Computed values

Compound	Space group	Theory	Computed E_g [eV]
PbMgRb2	Cmcm	DFT (r2SCAN)	0.10